Simulation summary

Q: What does rev-vdW-DF2 with HSE06 band edges give for Hf replacing Al in InAl3As4 in P-43m (chemically ordered alloy, elemental reservoirs (Δμi = 0 for all species)) (remark: not checked against measurements)?
A: The defect formation energy E^f for a mid-gap Fermi level is 1.02 eV and the favored charge state for the Fermi level at the gap center is 1 e.

Q: What does rev-vdW-DF2 with HSE06 band edges give for Pb replacing Zr in zircon (ZrSiO4) (Δμi = 0 for all elements, relative to the elemental phases) (remark: not checked against measurements)?
A: The defect formation energy E^f for a mid-gap Fermi level is 9.03 eV and the favored charge state for the Fermi level at the gap center is 0.00 e.

Task: estimate the HSE06 result for interstitial Fe in rutile GeO2 in P42/mnm (with the pure elements as reservoirs) (remark: a lower state may be missing; a hybrid suits this metal reservoir poorly; not checked against measurements).
Answer: defect formation energy E^f for a mid-gap Fermi level 1.57 eV, favored charge state for the Fermi level at the gap center 2 e, defect formation energy at the valence band maximum (q = +4) -3.75 eV, defect formation energy at the valence band maximum (q = +3) -3.73 eV and defect formation energy at the valence band maximum (q = +1) 1.10 eV

Q: What does rev-vdW-DF2 with HSE06 band edges give for Mg replacing Bi in rhombohedral Bi2Te3 (Δμi = 0 for all elements, relative to the elemental phases) (remark: not checked against measurements)?
A: The defect formation energy E^f for a mid-gap Fermi level is -0.95 eV and the favored charge state for the Fermi level at the gap center is -1 e.

Task: estimate the rev-vdW-DF2 with HSE06 band edges result for interstitial Pd in rhombohedral YOF in R-3m (with the pure elements as reservoirs) (remark: a lower state may be missing; not checked against measurements).
Answer: defect formation energy E^f for a mid-gap Fermi level 4.52 eV and favored charge state for the Fermi level at the gap center 0.00 e

Task: estimate the HSE06 result for an interstitial Ar atom in tetragonal MgF2 (Δμi = 0 for all elements, relative to the elemental phases) (remark: a lower state may be missing; not checked against measurements).
Answer: defect formation energy E^f for a mid-gap Fermi level 5.22 eV, favored charge state for the Fermi level at the gap center 0.00 e and defect formation energy at the valence band maximum (q = 0) 5.22 eV

Q: What does rev-vdW-DF2 with HSE06 band edges give for interstitial Ar in alpha-AlF3 in R-3c (with the pure elements as reservoirs) (remark: a lower state may be missing; not checked against measurements)?
A: The defect formation energy E^f for a mid-gap Fermi level is 3.71 eV and the favored charge state for the Fermi level at the gap center is 0.00 e.

Task: estimate the rev-vdW-DF2 with HSE06 band edges result for an interstitial H atom in GaAlSb2 in P-4m2 (chemically ordered alloy, elemental reservoirs (Δμi = 0 for all species)) (remark: a lower state may be missing; not checked against measurements).
Answer: defect formation energy E^f for a mid-gap Fermi level 1.04 eV and favored charge state for the Fermi level at the gap center -1 e

Q: What does rev-vdW-DF2 with HSE06 band edges give for Zr replacing Zn in Zn4SeS3 in P-43m (chemically ordered alloy, elemental reservoirs (Δμi = 0 for all species)) (remark: not checked against measurements)?
A: The defect formation energy E^f for a mid-gap Fermi level is 0.12 eV and the favored charge state for the Fermi level at the gap center is 2 e.

Q: What does rev-vdW-DF2 with HSE06 band edges give for Mg on Ti's site in rhombohedral BaTiO3 in R3m (with the pure elements as reservoirs) (remark: not checked against measurements)?
A: The defect formation energy E^f for a mid-gap Fermi level is 3.43 eV and the favored charge state for the Fermi level at the gap center is -2 e.

Task: estimate the rev-vdW-DF2 with HSE06 band edges result for an interstitial F atom in Aurivillius-phase SrBi2Ta2O9 in Cmc21 (Δμi = 0 for all elements, relative to the elemental phases) (remark: a lower state may be missing; not checked against measurements).
Answer: defect formation energy E^f for a mid-gap Fermi level -1.38 eV and favored charge state for the Fermi level at the gap center -1 e

Q: What does HSE06 give for Cd replacing Ga in zinc-blende GaP in F-43m (Δμi = 0 for all elements, relative to the elemental phases) (remark: not checked against measurements)?
A: The defect formation energy E^f for a mid-gap Fermi level is 1.15 eV, the favored charge state for the Fermi level at the gap center is -1 e, the defect formation energy at the valence band maximum (q = 0) is 2.03 eV and the defect formation energy at the valence band maximum (q = -1) is 2.28 eV.

Task: estimate the rev-vdW-DF2 with HSE06 band edges result for an interstitial Mn atom in Ga3AlP4 in P-43m (chemically ordered alloy, elemental reservoirs (Δμi = 0 for all species)) (remark: a lower state may be missing; not checked against measurements).
Answer: defect formation energy E^f for a mid-gap Fermi level 2.18 eV and favored charge state for the Fermi level at the gap center 1 e

Task: estimate the HSE06 result for interstitial Na in InAlP2 in P-4m2 (with the pure elements as reservoirs) (remark: a lower state may be missing; not checked against measurements).
Answer: defect formation energy E^f for a mid-gap Fermi level 0.75 eV, favored charge state for the Fermi level at the gap center 1 e and defect formation energy at the valence band maximum (q = +1) -0.39 eV

Task: estimate the HSE06 result for N replacing Se in MgZn7Se8 in F-43m (site 16e of an ordered alloy, neighbours 3×Zn and 1×Mg, ⟨d⟩ = 2.47 Å, all Δμ = 0 (elemental references)) (remark: not checked against measurements).
Answer: defect formation energy E^f for a mid-gap Fermi level 2.54 eV, favored charge state for the Fermi level at the gap center -1 e and defect formation energy at the valence band maximum (q = -1) 3.78 eV

Task: estimate the HSE06 result for Al replacing Zn in cubic ZnS (Δμi = 0 for all elements, relative to the elemental phases) (remark: not checked against measurements).
Answer: defect formation energy E^f for a mid-gap Fermi level -0.57 eV, favored charge state for the Fermi level at the gap center 1 e and defect formation energy at the valence band maximum (q = +1) -2.25 eV

Task: estimate the rev-vdW-DF2 with HSE06 band edges result for Ta replacing Al in Al2SbAs in P-4m2 (chemically ordered alloy, elemental reservoirs (Δμi = 0 for all species)) (remark: not checked against measurements).
Answer: defect formation energy E^f for a mid-gap Fermi level 2.96 eV and favored charge state for the Fermi level at the gap center 1 e

Task: estimate the rev-vdW-DF2 with HSE06 band edges result for Bi on Al's site in MgAl2O4 spinel in Fd-3m (with the pure elements as reservoirs) (remark: not checked against measurements).
Answer: defect formation energy E^f for a mid-gap Fermi level 8.07 eV and favored charge state for the Fermi level at the gap center 0.00 e

Q: What does r2SCAN with HSE06 band edges give for Cu replacing Al in YAG (Y3Al5O12) (16a site, 6-fold coordinated by O, average neighbour distance 1.92 Å, with elemental reservoirs) (remark: not checked against measurements)?
A: The defect formation energy E^f for a mid-gap Fermi level is 7.27 eV and the favored charge state for the Fermi level at the gap center is -1 e.

Q: What does HSE06 give for an interstitial Mo atom in cubic Sc2O3 in Ia-3 (Δμi = 0 for all elements, relative to the elemental phases) (remark: a lower state may be missing; a hybrid suits this metal reservoir poorly; not checked against measurements)?
A: The defect formation energy E^f for a mid-gap Fermi level is 3.54 eV, the favored charge state for the Fermi level at the gap center is 3 e, the defect formation energy at the valence band maximum (q = +5) is -8.01 eV, the defect formation energy at the valence band maximum (q = +4) is -6.68 eV, the defect formation energy at the valence band maximum (q = +3) is -5.03 eV and the defect formation energy at the valence band maximum (q = +2) is -2.12 eV.

Task: estimate the rev-vdW-DF2 with HSE06 band edges result for an interstitial Pd atom in rhombohedral Bi2Se3 in R-3m (Δμi = 0 for all elements, relative to the elemental phases) (remark: a lower state may be missing; not checked against measurements).
Answer: defect formation energy E^f for a mid-gap Fermi level 0.46 eV and favored charge state for the Fermi level at the gap center 1 e

Task: estimate the r2SCAN with HSE06 band edges result for an interstitial F atom in cubic La2O3 in Ia-3 (Δμi = 0 for all elements, relative to the elemental phases) (remark: a lower state may be missing; not checked against measurements).
Answer: defect formation energy E^f for a mid-gap Fermi level -4.21 eV and favored charge state for the Fermi level at the gap center -1 e

Q: What does r2SCAN with HSE06 band edges give for interstitial Ar in zinc-blende AlP in F-43m (with the pure elements as reservoirs) (remark: a lower state may be missing; not checked against measurements)?
A: The defect formation energy E^f for a mid-gap Fermi level is 5.52 eV and the favored charge state for the Fermi level at the gap center is 0.00 e.

Q: What does r2SCAN with HSE06 band edges give for Au replacing In in InAl3P4 in P-43m (chemically ordered alloy, elemental reservoirs (Δμi = 0 for all species)) (remark: not checked against measurements)?
A: The defect formation energy E^f for a mid-gap Fermi level is 2.24 eV and the favored charge state for the Fermi level at the gap center is -1 e.

Task: estimate the r2SCAN with HSE06 band edges result for Ta replacing Zn in MgZnO2 in Pmc21 (chemically ordered alloy, elemental reservoirs (Δμi = 0 for all species)) (remark: a lower state may be missing; an unsure finite-size correction; not checked against measurements).
Answer: defect formation energy E^f for a mid-gap Fermi level -3.15 eV and favored charge state for the Fermi level at the gap center 3 e

Q: What does r2SCAN with HSE06 band edges give for Rh replacing Sr in cubic perovskite SrTiO3 (Δμi = 0 for all elements, relative to the elemental phases) (remark: not checked against measurements)?
A: The defect formation energy E^f for a mid-gap Fermi level is 6.91 eV and the favored charge state for the Fermi level at the gap center is 1 e.

Q: What does HSE06 give for Li on Mo's site in 2H-MoSe2 in P63/mmc (with the pure elements as reservoirs) (remark: a hybrid suits this metal reservoir poorly; not checked against measurements)?
A: The defect formation energy E^f for a mid-gap Fermi level is 3.63 eV, the favored charge state for the Fermi level at the gap center is -1 e, the defect formation energy at the valence band maximum (q = 0) is 4.10 eV, the defect formation energy at the valence band maximum (q = -1) is 4.34 eV and the defect formation energy at the valence band maximum (q = -2) is 5.21 eV.

Q: What does HSE06 give for interstitial K in wurtzite InN in P63mc (with the pure elements as reservoirs) (remark: an unsure finite-size correction; a lower state may be missing; not checked against measurements)?
A: The defect formation energy E^f for a mid-gap Fermi level is 3.12 eV, the favored charge state for the Fermi level at the gap center is 1 e and the defect formation energy at the valence band maximum (q = +1) is 2.78 eV.

Q: What does rev-vdW-DF2 with HSE06 band edges give for a substitutional Bi atom in trigonal Te (Δμi = 0 for all elements, relative to the elemental phases) (remark: an unsure finite-size correction; not checked against measurements)?
A: The defect formation energy E^f for a mid-gap Fermi level is 0.00 eV and the favored charge state for the Fermi level at the gap center is -1 e.

Q: What does rev-vdW-DF2 with HSE06 band edges give for Pt replacing Li in ferroelectric LiNbO3 (Δμi = 0 for all elements, relative to the elemental phases) (remark: not checked against measurements)?
A: The defect formation energy E^f for a mid-gap Fermi level is 3.91 eV and the favored charge state for the Fermi level at the gap center is 3 e.

Q: What does HSE06 give for In replacing Zn in MgZnSe2 in P-4m2 (chemically ordered alloy, elemental reservoirs (Δμi = 0 for all species)) (remark: a lower state may be missing; not checked against measurements)?
A: The defect formation energy E^f for a mid-gap Fermi level is 0.44 eV, the favored charge state for the Fermi level at the gap center is 1 e and the defect formation energy at the valence band maximum (q = +1) is -1.03 eV.

Task: estimate the HSE06 result for K replacing Zn in zinc-blende ZnSe (Δμi = 0 for all elements, relative to the elemental phases) (remark: not checked against measurements).
Answer: defect formation energy E^f for a mid-gap Fermi level 1.75 eV, favored charge state for the Fermi level at the gap center -1 e, defect formation energy at the valence band maximum (q = +1) 1.91 eV, defect formation energy at the valence band maximum (q = 0) 2.36 eV and defect formation energy at the valence band maximum (q = -1) 2.96 eV